DFT results

| Formula | Space group | System | Theory | Result |
|---|---|---|---|---|
| GaB2As3 | P63mc, no. 186 | on the lattice of AlB2As3 | HSE06 | theoretical bandgap 0.55 eV |
| Ni5Ag4 | I4/mmm | - | EAM (force field) | lowest ω_opt(Γ) (< 0 if imaginary) 58.67 1/cm |